TiNb2Sb (P4_2/mmc), neutral antimony-on-titanium antisite defect, 32-atom supercell, referenced to the pure elements
functional: r2SCAN+SOC
remark: doubtful: it includes the strain energy of another functional's geometry
formation energy: 1.04 eV

Cd2BiAsO6 (Cmc21), neutral Bi-on-Cd antisite, 40-atom cell, from the pure elements
functional: GGA-PBEsol
formation energy: 1.05 eV

Na2S2O7 (P-1), neutral O vacancy (site 2 of 7), 44-atom cell, from the pure elements
functional: r2SCAN+D3(BJ)
formation energy: 2.71 eV

EuCl2 (Pnma), neutral chlorine vacancy (12-fold site), 24-site supercell, μ_Eu at the Eu-rich limit
functional: MACE-MPA-0 (machine-learned potential)
formation energy: -0.16 eV